Calculated properties

We ran r2SCAN with HSE06's shift on amorphous Ge28Si17Te29Se26 (remark: a learned potential made the glass) and found that its index of refraction at 1550 nm is 3.399.
We ran r2SCAN with HSE06's shift on amorphous Ge50As18Se32 (remark: a learned potential made the glass; this method failed a lab check: Tauc gap, between like materials) and found that its theoretical Tauc band gap is 0.618 eV.